Computed values

r2SCAN meta-GGA gives Mo2Fe5SiB2 [#127] a formation energy from the elements of -0.16 eV atom⁻¹.
r2SCAN meta-GGA predicts that TiNb6Mo5 [#65] has a formation energy from the elements of -0.10 eV atom⁻¹.
r2SCAN meta-GGA gives Ca3Al4Sn2 [#189] a formation energy from the elements of -0.44 eV atom⁻¹.
r2SCAN+rVV10 predicts that CsTlHg2Cl6 [#15] has a formation energy from the elements of -1.20 eV atom⁻¹.